Calculated properties

PBEsol + defect scattering theory predicts that interstitial N next to a vacancy of Si in HfSi2 (Cmcm) (vacancy on the 4c Si site whose nearest neighbor is Si at 2.58 Å, in a hole beside the vacant site) (remark: not checked against measurements) has a residual resistivity in the dilute limit (averaged over directions) of 69.6 μΩ cm per at.%.

r2SCAN + defect scattering theory gives interstitial O next to a vacancy of Al in Al3Ti (I4/mmm) (vacancy on the 2b Al site, in a hole beside the vacant site, D022 structure) (remark: not checked against measurements) a residual resistivity in the dilute limit (averaged over directions) of 20.2 μΩ cm per at.%, a residual resistivity in the dilute limit (along a) of 16.3 μΩ cm per at.% and a residual resistivity in the dilute limit (along c) of 28.0 μΩ cm per at.%.

RPBE + defect scattering theory gives an Al-site vacancy adjacent to the N interstitial in AlIr (Pm-3m) (remark: not checked against measurements; only metastable, as the same atoms are lower as a pair) a residual resistivity in the dilute limit of 45.8 μΩ cm per at.%.

RPBE + defect scattering theory gives a Si-site vacancy adjacent to the C interstitial in TiSi2 (titanium disilicide) (Cmcm) (vacancy on the 4c Si site whose nearest neighbor is Si at 2.51 Å, in a hole beside the vacant site) (remark: not checked against measurements) a residual resistivity in the dilute limit (averaged over directions) of 63.5 μΩ cm per at.%.

r2SCAN + defect scattering theory gives O at a vacancy of Pt near Pt on Al's site in Pt2Al3 (P-3m1) (replacing one 1a Al atom) (remark: not checked against measurements) a residual resistivity in the dilute limit (averaged over directions) of 48.4 μΩ cm per at.%, a residual resistivity in the dilute limit (along a) of 36.6 μΩ cm per at.% and a residual resistivity in the dilute limit (along c) of 72.2 μΩ cm per at.%.

r2SCAN + defect scattering theory gives a Sc-site vacancy adjacent to the C interstitial in ScSi (scandium monosilicide) (Cmcm) (in a hole beside the vacant site) (remark: not checked against measurements; probably only metastable against splitting into two defects) a residual resistivity in the dilute limit (averaged over directions) of 68.7 μΩ cm per at.%, a residual resistivity in the dilute limit (along a) of 115 μΩ cm per at.%, a residual resistivity in the dilute limit (along b) of 73.8 μΩ cm per at.% and a residual resistivity in the dilute limit (along c) of 17.0 μΩ cm per at.%.

r2SCAN + defect scattering theory gives O at a vacancy of Cu near Cu on Al's site in AlCu3 (Pmmn) (in the setting with a < b) (remark: not checked against measurements) a residual resistivity in the dilute limit (averaged over directions) of 15.7 μΩ cm per at.%, a residual resistivity in the dilute limit (along a) of 11.1 μΩ cm per at.%, a residual resistivity in the dilute limit (along b) of 18.3 μΩ cm per at.% and a residual resistivity in the dilute limit (along c) of 17.7 μΩ cm per at.%.

PBEsol + defect scattering theory gives O at a vacancy of Os near Os on Al's site in Al3Os2 (I4/mmm) (replacing one 4e Al atom) (remark: not checked against measurements; spin-orbit coupling would change it) a residual resistivity in the dilute limit (averaged over directions) of 77.7 μΩ cm per at.%.